Q: What does rev-vdW-DF2 give for the reaction H2O* → OH* + H* on Mo(110) precovered with 10.7 F per nm² (1.12 nm² cell) (remark: this method missed its lab check on clean surfaces' barriers; the layer has a lower arrangement that the search missed; the barrier may be too high, as the path starts above the reactants' lowest state)?
A: The activation energy (Ea) relative to the adsorbed reactant state is 0.91 eV, the activation energy of the reverse reaction from the separately adsorbed products is 1.85 eV and the ΔETS relative to the clean surface (gas-phase reference for both) is 0.25 eV.